{"compound": "ordered In0.125Ga0.875As0.125P0.875", "space_group": "Pmm2, No. 25", "system": "closely spaced impurity pair", "method": "MS-B86bl", "remark": "doubtful: it includes the strain energy of another functional's geometry", "binding energy Eb of the defect pair (negative for attraction) [eV]": -0.010}